First-principles data

According to PBE0-D3(BJ) on r2SCAN+rVV10 geometries, the reaction Si-O + HCl → Si-Cl + H-O of one molecule with one Si-O bond in low-density amorphous form of SiO₂ (single 1.62 Å bond picked for low TS energy, attacked Si 4-fold coordinated by O, leaving O 2-fold coordinated by Si, bond angle at that O 123°) (remark: barely checked against measurements; the glass is a bond-switching model; probably about 0.2 eV too low, to judge by coupled cluster on molecules; the attacked bond doesn't fully break) has a transition-state energy (relative to the free gas and the empty glass) of 0.63 eV and an activation barrier (from the molecule's lowest state beside the bond) of 0.99 eV.

According to r2SCAN+rVV10, the reaction B-N + CH3OH → B-OCH3 + H-N of one molecule with one B-N bond in SiBCN (amorphous, 8 at% H, model formula Si₂₈B₂₄N₅₄C₈H₁₀) (representative site, bond length 1.43 Å, first shell of attacked B: 2 N + 1 C, first shell of leaving N: 2 B + 1 Si at 107° and 120° to the bond) (remark: barely checked against measurements; the glass is a bond-switching model; other bonds change too; this glass's gap and easiest reactions may be those of defects; probably about 0.2 eV too low, to judge by coupled cluster on molecules; the highest of 2 saddles; the H passes by way of another atom; the attacked bond doesn't fully break) has a transition-state energy (relative to the free gas and the empty glass) of 0.84 eV and an activation barrier (from the molecule's lowest state beside the bond) of 1.80 eV.

According to ωB97M-V//r2SCAN+rVV10, the reaction O-H* + WF6 → O-WF5* + HF (first ligand exchange) on AlN(101̄0) surface with every top-layer Al capped by one OH and every top-layer N capped by one H (0.93 nm² surface cell) (remark: r2SCAN+rVV10 missed its lab check on barriers) has a transition-state energy (relative to the separated reactants) of -0.78 eV and a reverse barrier (from the adsorbed products) of 0.42 eV.

At the HSE06-D3(BJ)//r2SCAN+rVV10 level, the reaction O-H* + AlMe2(OiPr) → O-AlMe(OiPr)* + CH4 (first ligand exchange) on monoclinic ZrO₂(1̄11) surface, hydroxylated to 2.3 terminal OH nm⁻² and 2.3 bridging OH nm⁻², with 2.3 H₂O nm⁻² (1.33 nm² surface cell) (remark: r2SCAN+rVV10 missed its lab check on barriers) shows a transition-state energy (relative to the separated reactants) of -1.94 eV and a reverse barrier (from the adsorbed products) of 2.36 eV.

According to r2SCAN+rVV10, the reaction Ge-Se + HBr → Ge-Br + H-Se of one molecule with one Ge-Se bond in amorphous GeSe2 (lowest found in a search over such bonds) (remark: barely checked against measurements; a learned potential made the glass; probably about 0.2 eV too low, to judge by coupled cluster on molecules) has a transition-state energy (relative to the free gas and the empty glass) of 0.16 eV.

According to r2SCAN+rVV10, the etch step (*N)2SiF2 + HCl(g) → (*N)SiClF2 + *NH (HCl breaking the Si-N back bond; once the site has reacted with 1 HF) on non-crystalline Si₃N₄ with surface concentrations [NH₂] = 4.3 nm⁻² and [NH] = 4.3 nm⁻² (cleavage of the 1.71 Å bond of the Si initially coordinated by F at 1.59 and 1.60 Å and N at 1.71 and 1.73 Å, cell area 1.16 nm²) (remark: this method missed its lab check on barriers; a higher saddle may lie on the way; its edge-sharing tetrahedra may be unusually reactive; one patch of a glass that a learned potential made; one site of one small amorphous model; the saddle covers only a later part of the step; the saddle may be that of another motion; the surface is metastable, as it has a lower form) has a transition-state energy (relative to the separated reactants) of 0.52 eV.

At the r2SCAN on r2SCAN+rVV10 geometries level, the reaction In-O + H2 → In-H + H-O of one molecule with one In-O bond in a-InGaZnO₄ (for one 2.09 Å bond chosen for a low-energy transition state, attacked In bonded to 5 O, leaving O bonded to 1 Zn and 2 In at 93° and 132° to that bond) (remark: barely checked against measurements; a learned potential made the glass; other bonds change too; probably about 0.2 eV too low, to judge by coupled cluster on molecules; the search is unsure in glasses with a metal; reducing the cations instead may be far more favourable; includes a lasting rearrangement of the glass) shows a transition-state energy (relative to the free gas and the empty glass) of 0.67 eV.

According to r2SCAN+rVV10, the reaction Si-H + HBr → Si-Br + H2 of one molecule with one Si-H bond in silicon-rich hydrogenated amorphous silicon nitride (SiN:H) with 13% H (modelled as Si52N56H16) (at one 1.49 Å bond picked as typical, with the attacked Si bonded to 2 H and 2 N, and the leaving H to 1 Si) (remark: barely checked against measurements; the glass is a bond-switching model; probably about 0.2 eV too low, to judge by coupled cluster on molecules) has a transition-state energy (relative to the free gas and the empty glass) of 1.31 eV and an activation barrier (from the molecule's lowest state beside the bond) of 0.26 eV.

According to rev-vdW-DF2 on r2SCAN+rVV10 geometries, the reaction Si-CH3 + H2S → Si-SH + CH4 of one molecule with one Si-CH3 bond in hydrogenated amorphous silicon carbide (a-SiC:H, 42 at.% H, Si₄₀C₄₄H₆₀ cell) (for cleavage of one typical Si–C bond of length 1.86 Å, Si center bound to 4 C, departing C bound to 3 H and 1 Si, angles at C of 107°, 113° and 114° to the bond) (remark: barely checked against measurements; the glass is a bond-switching model; probably about 0.2 eV too low, to judge by coupled cluster on molecules; the highest of 2 saddles) has a transition-state energy (relative to the free gas and the empty glass) of 2.41 eV and an activation barrier (from the molecule's lowest state beside the bond) of 2.35 eV.